{"formula": "BaGeAs2", "sg": "I-42d", "case": "(110) surface, 13.2 Å film", "xc": "DFT (LDA)", "electron affinity (EA) [eV]": 3.39}
{"formula": "triclinic Ga2In2Sr3BaO10", "sg": "No. 1", "xc": "DFT-r2SCAN", "average electron effective mass [m0]": 0.31}
{"formula": "tetragonal In6ZnBa", "sg": "No. 123", "case": "neutral indium monovacancy (next to 5 In), 32 atoms per supercell", "xc": "HSE12s", "electronic density of states near the Fermi level (within about 0.4 eV) [states/eV per atom]": 0.277}
{"formula": "tetragonal BiPt12Mg3", "sg": "No. 123", "case": "substitutional zinc on the platinum site (site 3 of 5), substituted fraction x = 1/24", "xc": "DFT-PBEsol", "energy of substitution [eV]": -0.52}
{"formula": "rhombohedral YLaSbTe", "sg": "No. 160", "case": "substitutional manganese on the antimony site, substituted fraction x = 1/7", "xc": "MACE-MPA-0 (machine-learned potential)", "energy of substitution [eV]": 3.96}
{"formula": "Mg2IrInO6", "sg": "R3", "case": "Fe substituting for Ir, 1 in 4", "xc": "DFT-r2SCAN", "remark": "not the ground state", "cell length a [angstrom]": 5.192, "c lattice constant [angstrom]": 13.97, "average bond length at the dopant site (6 nearest neighbors) [angstrom]": 1.888, "change in average atomic volume [%]": -1.319}
{"formula": "V3GaO8", "sg": "Cm", "xc": "DFT-r2SCAN", "largest local magnetic moment (spin contribution) [Bohr magnetons]": 0.768}
{"formula": "hexagonal Pd6YCa", "sg": "No. 187", "case": "neutral calcium-on-palladium antisite (site 2 of 2), supercell size: 24 atoms, reference: pure elements", "xc": "MACE-MPA-0 (machine-learned potential)", "ΔEf [eV]": 0.18}